DFT results

Formula & Symmetry & Case & Functional & Volume [Å3/atom] \\
\hline
InGa6P5As2 & R3m & -1.5% uniaxial strain along [11-20] & PBEsol & 21.4 \\
Pd6Cu2AuZn3 & Cmmm & - & r2SCAN & 14.1 \\
Zr3AgAl3Si2 & P-62m & - & HSE12s+SOC & 17.3 \\
MgCuP & P4/nmm & - & PBEsol & 14.8 \\